Within MACE-MPA-0 (machine-learned potential), CoNi₃Ge₂Si₂ (space group Pm) is found to have a shear modulus (Hill average) of 68.12 GPa, a Young's modulus (Hill average) of 178.4 GPa, a Poisson's ratio (Hill average) of 0.310, a longitudinal speed of sound in a polycrystal of 5.890 km/s, a transverse speed of sound in a polycrystal of 3.092 km/s and an elastic Debye temperature of 441.1 K. Within PET-MAD-S 1.6+D3(BJ) (machine-learned potential), Al₄TeSe₂S (space group P3m1) is found to have a shear modulus (Hill average) of 18.96 GPa, a Young's modulus (Hill average) of 47.32 GPa, an elastic constant C11 of 92.60 GPa, an elastic constant C12 of 24.64 GPa, an elastic constant C13 of 10.94 GPa and an elastic constant C33 of 36.57 GPa. CdMnSe2 (space group I41/amd) was studied in SevenNet-0 (machine-learned potential), where its shear modulus (Hill average) equals 29.17 GPa, its Young's modulus (Hill average) equals 77.57 GPa, its Poisson's ratio (Hill average) equals 0.330, its longitudinal speed of sound in a polycrystal equals 4.318 km/s, its transverse speed of sound in a polycrystal equals 2.177 km/s and its elastic Debye temperature equals 259.6 K. Within PET-OMat-S (machine-learned potential), MnPtCo₂Ni₄ (space group Pmm2) is found to have a shear modulus (Hill average) of 84.93 GPa, a Young's modulus (Hill average) of 218.4 GPa, a Poisson's ratio (Hill average) of 0.286, a longitudinal speed of sound in a polycrystal of 5.146 km/s, a transverse speed of sound in a polycrystal of 2.817 km/s and an elastic Debye temperature of 412.1 K. strontium plumbate (space group Pm-3m) was studied in SevenNet-0 (machine-learned potential), where its shear modulus (Hill average) equals 59.24 GPa, its Young's modulus (Hill average) equals 149.0 GPa, its elastic constant C11 equals 219.6 GPa, its elastic constant C12 equals 44.07 GPa, its elastic constant C44 equals 45.31 GPa and its Poisson's ratio (Hill average) equals 0.258. La₂LuAlO₆ (space group R-3) was studied in SevenNet-0+D3(BJ) (machine-learned potential), where its shear modulus (Hill average) equals 56.07 GPa, its Young's modulus (Hill average) equals 150.7 GPa, its elastic constant C11 equals 268.7 GPa, its elastic constant C12 equals 132.1 GPa, its elastic constant C13 equals 98.77 GPa and its elastic constant C33 equals 254.2 GPa. Zr₃CN₂ (space group C2/m) (C2/m order with 44% unlike pairs) was studied in SevenNet-l3i5 (machine-learned potential), where its shear modulus (Hill average) equals 125.9 GPa, its Young's modulus (Hill average) equals 320.2 GPa, its Poisson's ratio (Hill average) equals 0.271, its longitudinal speed of sound in a polycrystal equals 7.630 km/s, its transverse speed of sound in a polycrystal equals 4.274 km/s and its elastic Debye temperature equals 608.8 K. NaLiAl₂Se₄ (space group P4/mmm) was studied in PET-OMAD-S (machine-learned potential), where its shear modulus (Hill average) equals 34.12 GPa, its Young's modulus (Hill average) equals 86.30 GPa, its elastic constant C11 equals 122.5 GPa, its elastic constant C12 equals 29.62 GPa, its elastic constant C13 equals 23.20 GPa and its elastic constant C33 equals 154.4 GPa. Within LDA, Al3InN4 (space group Pm-3m) is found to have a shear modulus (Hill average) of 177.1 GPa, a Young's modulus (Hill average) of 429.1 GPa, an elastic constant C11 of 404.1 GPa, an elastic constant C12 of 169.5 GPa and an elastic constant C44 of 233.4 GPa. Within MACE-MPA-0 (machine-learned potential), Nb3HfO8 (space group Imm2) is found to have a shear modulus (Hill average) of 76.97 GPa, a Young's modulus (Hill average) of 206.1 GPa, a highest zone-centre vibration of the computed cell of 681.7 cm⁻¹, an energy relative to the Cmmm order of -10.62 meV/atom, a Poisson's ratio (Hill average) of 0.339 and a longitudinal speed of sound in a polycrystal of 6.959 km/s. Within GGA-PBEsol, Al₂AsBi (space group P-4m2) is found to have a shear modulus (Hill average) of 28.84 GPa, a Young's modulus (Hill average) of 73.49 GPa, an elastic constant C11 of 100.9 GPa, an elastic constant C12 of 22.24 GPa, an elastic constant C13 of 40.30 GPa and an elastic constant C33 of 80.27 GPa. Within PET-MAD-S 1.6 (machine-learned potential), TaNb₅Bi₆ (space group Cm) is found to have a shear modulus (Hill average) of 63.54 GPa, a Young's modulus (Hill average) of 162.6 GPa, a Poisson's ratio (Hill average) of 0.279, a longitudinal speed of sound in a polycrystal of 4.261 km/s, a transverse speed of sound in a polycrystal of 2.358 km/s and an elastic Debye temperature of 275.0 K. Within MACE-MPA-0 (machine-learned potential), InAlO₃ (space group R3c) is found to have a shear modulus (Hill average) of 91.25 GPa, a Young's modulus (Hill average) of 231.6 GPa, an elastic constant C11 of 344.4 GPa, an elastic constant C12 of 148.3 GPa, an elastic constant C13 of 84.73 GPa and an elastic constant C33 of 231.5 GPa. CuCoNi (space group I4mm) was studied in SevenNet-l3i5 (machine-learned potential), where its shear modulus (Hill average) equals 78.91 GPa, its Young's modulus (Hill average) equals 208.5 GPa, its elastic constant C11 equals 342.1 GPa, its elastic constant C12 equals 94.82 GPa, its elastic constant C13 equals 160.8 GPa and its elastic constant C33 equals 235.9 GPa. RuTiV₂O₈ (space group Cm) was studied in MACE-MPA-0 (machine-learned potential), where its shear modulus (Hill average) equals 48.92 GPa and its Young's modulus (Hill average) equals 132.3 GPa. Ba₂AsTaO₆ (space group Fm-3m) was studied in MACE-MPA-0 (machine-learned potential), where its shear modulus (Hill average) equals 60.68 GPa, its Young's modulus (Hill average) equals 159.1 GPa, its elastic constant C11 equals 203.6 GPa, its elastic constant C12 equals 108.9 GPa, its elastic constant C44 equals 71.66 GPa and its Poisson's ratio (Hill average) equals 0.311. Within GFN1-xTB (tight binding), PdCo₃Si₄ (space group Pm) is found to have a shear modulus (Hill average) of 65.45 GPa and a Young's modulus (Hill average) of 173.0 GPa. Within SevenNet-l3i5 (machine-learned potential), AgPdMn₂As₂ (space group P-4m2) (remark: not the ground state) is found to have a shear modulus (Hill average) of 11.61 GPa, a Young's modulus (Hill average) of 33.37 GPa, an elastic constant C11 of 117.3 GPa, an elastic constant C12 of 114.5 GPa, an elastic constant C13 of 59.32 GPa and an elastic constant C33 of 113.4 GPa. Mg₄SnSiO₈ (space group P2/m) was studied in rigid-ion Morse (force field), where its shear modulus (Hill average) equals 76.13 GPa, its Young's modulus (Hill average) equals 196.6 GPa, its Poisson's ratio (Hill average) equals 0.291, its longitudinal speed of sound in a polycrystal equals 7.758 km/s, its transverse speed of sound in a polycrystal equals 4.210 km/s and its elastic Debye temperature equals 643.3 K. ilmenite-type ZnSiO3 (space group R-3) was studied in r²SCAN, where its shear modulus (Hill average) equals 76.86 GPa, its Young's modulus (Hill average) equals 206.0 GPa, its energy relative to the Ibam structure equals 70.10 meV/atom and its Poisson's ratio (Hill average) equals 0.340. HfVSiGe (space group Cm) was studied in PET-OMAD-S (machine-learned potential), where its shear modulus (Hill average) equals 43.02 GPa, its Young's modulus (Hill average) equals 116.6 GPa, its highest zone-centre vibration of the computed cell equals 402.2 cm⁻¹, its Poisson's ratio (Hill average) equals 0.356, its longitudinal speed of sound in a polycrystal equals 4.667 km/s and its transverse speed of sound in a polycrystal equals 2.209 km/s. SrHfSe3 (space group Pm-3m) was studied in GGA-PBE, where its shear modulus (Hill average) equals 30.84 GPa, its Young's modulus (Hill average) equals 79.65 GPa, its elastic constant C11 equals 121.2 GPa, its elastic constant C12 equals 34.86 GPa and its elastic constant C44 equals 24.57 GPa. Bi₃GaBr₃ (space group Pm-3m) was studied in PET-OMat-S (machine-learned potential), where its shear modulus (Hill average) equals 6.35 GPa, its Young's modulus (Hill average) equals 17.98 GPa, its elastic constant C11 equals 69.03 GPa, its elastic constant C12 equals 19.34 GPa, its elastic constant C44 equals 1.24 GPa and its Poisson's ratio (Hill average) equals 0.416. Within GGA-PBEsol, NaSbO2 (space group R-3m) is found to have a shear modulus (Hill average) of 40.92 GPa, a Young's modulus (Hill average) of 104.7 GPa, a highest zone-centre vibration of the computed cell of 420.0 cm⁻¹, a Poisson's ratio (Hill average) of 0.280, a longitudinal speed of sound in a polycrystal of 5.082 km/s and a transverse speed of sound in a polycrystal of 2.811 km/s.